DFT results

the reaction cyclo[C(CH(CH2)2)CHCC(CH3)(O)CHCH]* → cyclo[C(CH(CH2)2)CCHC(CH3)(O)CCH]* + H* on Ru(10-15) by harmonic transition-state theory on rev-vdW-DF2 (remark: this method missed its lab check on barriers) → log10 of the forward rate constant in s⁻¹ (200 °C) 6.4, log10 of the forward rate constant in s⁻¹ (300 °C) 7.6, log10 of the forward rate constant in s⁻¹ (400 °C) 8.5, log10 of the backward rate constant in s⁻¹ (300 °C, per site at unit coverages) 6.1
the reaction N2* → 2 N* on Ni/Si-terminated NiSi(010) (axes b < a < c) by harmonic transition-state theory on rev-vdW-DF2 (remark: this method missed its lab check on barriers; a much lower path may exist) → log10 of the forward rate constant in s⁻¹ (200 °C) -4.5, log10 of the forward rate constant in s⁻¹ (300 °C) -1.7, log10 of the forward rate constant in s⁻¹ (400 °C) 0.2, log10 of the backward rate constant in s⁻¹ (300 °C, per site at unit coverages) -15.5, log10 of the reaction probability per collision from the gas (300 °C) -14.2